Formula & System & Functional & Remark & Result \\
\hline
3-atom Al cluster on TiN(111) terminated by a complete NH layer at the positions of the next N layer & best structure from the search, no reaction with the substrate & PBEsol & the same calculation in r2SCAN+rVV10 missed its lab check; an idealized termination & binding energy per atom relative to isolated adatoms (positive = bound) -0.23 eV; E_detach (one atom to an isolated adatom) -0.44 eV; energy per atom above the bulk-metal reference 0.27 eV; binding energy per atom relative to free atoms (positive = bound) 3.54 eV \\
a 2-atom Rh cluster on Si(111), with one H on each top Si atom & lowest form found, including any reaction with the surface & rev-vdW-DF2 & the same calculation in r2SCAN+rVV10 missed its lab check; it reacts with the surface, and a lower structure may well be missing & binding energy per atom relative to isolated adatoms (positive = bound) 0.08 eV; energy per atom above the bulk-metal reference 1.21 eV; binding energy per atom relative to free atoms (positive = bound) 4.90 eV \\
a 3-atom Mo cluster on α-cristobalite SiO2(101) with 4.9 single silanols per nm² & lowest form found, unreacted with the surface & PBEsol & the same calculation in r2SCAN+rVV10 missed its lab check; rests on an intact structure that is metastable against reacting with the surface; the flat form isn't level & binding energy per atom relative to isolated adatoms (positive = bound) 2.83 eV; energy per atom above the bulk-metal reference 3.99 eV; binding energy per atom relative to free atoms (positive = bound) 3.13 eV \\
a 4-atom Cu cluster on bare GaAs(110) & lowest form found, unreacted with the surface & HSE06+D3(BJ)//r2SCAN+rVV10 & the same calculation in r2SCAN+rVV10 missed its lab check; an atom lies within the surface; rests on an intact structure that is metastable against reacting with the surface & binding energy per atom relative to isolated adatoms (positive = bound) 0.72 eV; binding energy per atom relative to free atoms (positive = bound) 2.83 eV; binding energy relative to separate adsorbed clusters of 2 and 2 atoms (positive if bound) 0.41 eV \\
Rh6 cluster on Ru(0001) & best structure from the search, no reaction with the substrate & PBEsol & the same calculation in r2SCAN+rVV10 missed its lab check & binding energy per atom relative to isolated adatoms (positive = bound) 0.56 eV; E_detach (one atom to an isolated adatom) 0.95 eV; energy per atom above the bulk-metal reference 0.40 eV; binding energy per atom relative to free atoms (positive = bound) 6.28 eV; binding energy relative to separate adsorbed clusters of 3 and 3 atoms (positive if bound) 1.41 eV \\
a 5-atom Fe cluster on monolayer MoS2 & lowest form found, unreacted with the surface & r2SCAN+rVV10 & this method missed its lab check; rests on an intact structure that is metastable against reacting with the surface & binding energy per atom relative to isolated adatoms (positive = bound) 0.78 eV; E_detach (one atom to an isolated adatom) 1.13 eV; energy per atom above the bulk-metal reference 2.04 eV; binding energy per atom relative to free atoms (positive = bound) 2.84 eV; binding energy relative to separate adsorbed clusters of 3 and 2 atoms (positive if bound) 2.20 eV \\
Rh_4 on hydroxylated α-Al2O3(0001) (15.3 bridging OH nm⁻²) & best structure from the search, no reaction with the substrate & PBEsol & the same calculation in r2SCAN+rVV10 missed its lab check & binding energy per atom relative to isolated adatoms (positive = bound) 2.01 eV; E_detach (one atom to an isolated adatom) 3.03 eV; energy per atom above the bulk-metal reference 3.12 eV; binding energy per atom relative to free atoms (positive = bound) 3.55 eV; binding energy relative to separate adsorbed clusters of 2 and 2 atoms (positive if bound) 3.88 eV \\
a 6-atom Al cluster on bare monoclinic HfO2(-111) & lowest form found, unreacted with the surface & HSE06+D3(BJ)//r2SCAN+rVV10 & the same calculation in r2SCAN+rVV10 missed its lab check; rests on an intact structure that is metastable against reacting with the surface & binding energy per atom relative to isolated adatoms (positive = bound) 0.66 eV \\
Al_4 cluster on the clean MgO(100) surface & best structure from the search, no reaction with the substrate & rev-vdW-DF2 & the same calculation in r2SCAN+rVV10 missed its lab check; a cluster changed between flat and heaped in this method & binding energy per atom relative to isolated adatoms (positive = bound) 1.12 eV; E_detach (one atom to an isolated adatom) 2.11 eV; energy per atom above the bulk-metal reference 0.98 eV; binding energy per atom relative to free atoms (positive = bound) 2.37 eV; binding energy relative to separate adsorbed clusters of 2 and 2 atoms (positive if bound) 2.09 eV \\
Ti_3 cluster on the clean Ta-terminated θ-TaN(0001) surface & best structure from the search, no reaction with the substrate & RPBE & the same calculation in r2SCAN+rVV10 missed its lab check & binding energy per atom relative to isolated adatoms (positive = bound) 0.08 eV; E_detach (one atom to an isolated adatom) 0.40 eV; energy per atom above the bulk-metal reference -0.13 eV; binding energy per atom relative to free atoms (positive = bound) 4.94 eV \\
2-atom rhodium cluster on the bare (110) surface of rutile TiO2 & best structure from the search, no reaction with the substrate & rev-vdW-DF2 & the same calculation in r2SCAN+rVV10 missed its lab check; depends on the slab's thickness & binding energy per atom relative to isolated adatoms (positive = bound) 0.70 eV; E_detach (one atom to an isolated adatom) 1.41 eV; energy per atom above the bulk-metal reference 2.56 eV; binding energy per atom relative to free atoms (positive = bound) 3.55 eV \\
a 6-atom Au cluster on bare WC(0001), ending in W & lowest form found, unreacted with the surface & RPBE & the same calculation in r2SCAN+rVV10 missed its lab check; a larger cell may hold a lower, longer shape & binding energy per atom relative to isolated adatoms (positive = bound) -0.05 eV; E_detach (one atom to an isolated adatom) -0.02 eV; energy per atom above the bulk-metal reference -0.52 eV; binding energy per atom relative to free atoms (positive = bound) 2.98 eV; binding energy relative to separate adsorbed clusters of 4 and 2 atoms (positive if bound) 0.00 eV; binding energy relative to separate adsorbed clusters of 3 and 3 atoms (positive if bound) 0.01 eV \\
Ir_2/ML-WS2 (ML = monolayer) & best structure from the search, no reaction with the substrate & r2SCAN+rVV10 & this method missed its lab check; rests on an intact structure that is metastable against reacting with the surface & binding energy per atom relative to isolated adatoms (positive = bound) 0.49 eV; E_detach (one atom to an isolated adatom) 0.97 eV; energy per atom above the bulk-metal reference 4.29 eV; binding energy per atom relative to free atoms (positive = bound) 3.29 eV \\
Ti4 cluster on Co(0001) & best structure from the search, no reaction with the substrate & RPBE & the same calculation in r2SCAN+rVV10 missed its lab check; its magnetic state differs between methods & binding energy per atom relative to isolated adatoms (positive = bound) -0.01 eV; E_detach (one atom to an isolated adatom) -0.10 eV; energy per atom above the bulk-metal reference 0.03 eV; binding energy per atom relative to free atoms (positive = bound) 4.78 eV; binding energy relative to separate adsorbed clusters of 2 and 2 atoms (positive if bound) 0.18 eV \\
6-atom aluminum cluster on the bare (0001) face of β-Si3N4 & best structure from the search, no reaction with the substrate & rev-vdW-DF2 & the same calculation in r2SCAN+rVV10 missed its lab check; the surface is metastable, as it has a lower form; the flat form isn't level & binding energy per atom relative to isolated adatoms (positive = bound) -0.24 eV; E_detach (one atom to an isolated adatom) -0.09 eV; energy per atom above the bulk-metal reference -0.90 eV; binding energy per atom relative to free atoms (positive = bound) 4.25 eV; binding energy relative to separate adsorbed clusters of 3 and 3 atoms (positive if bound) -0.89 eV \\
Ni2 cluster on W(110) & best structure from the search, no reaction with the substrate & r2SCAN+rVV10 & this method missed its lab check & binding energy per atom relative to isolated adatoms (positive = bound) 0.13 eV; E_detach (one atom to an isolated adatom) 0.25 eV; energy per atom above the bulk-metal reference 0.00 eV; binding energy per atom relative to free atoms (positive = bound) 4.85 eV \\